DFT results

1. monoclinic gallium oxide, (V<sub>O</sub>–Be<sub>Ga</sub>) defect complex, defect charge +1, pair on 4-fold Ga and 3-fold O sites, point group Cs: DFT-r2SCAN mean distance from Be to 3 O neighbours (for the defect's Be) 1.568 Å, net spin moment 0 μB